DFT results

LaHg$_2$ intermetallic (P6/mmm, #191) / DFT-PBEsol (remark: without LO-TO splitting) / highest optical phonon frequency at Γ: 118 1/cm
tungsten molybdenum nitride WMoN$_2$ (P3m1, #156) / DFT-PBE (remark: without LO-TO splitting) / highest optical phonon frequency at Γ: 704 1/cm
MgTaNbO6 (P-421m), -1.6% uniaxial strain along [001] / DFT-r2SCAN (remark: without LO-TO splitting) / highest optical phonon frequency at Γ: 885 1/cm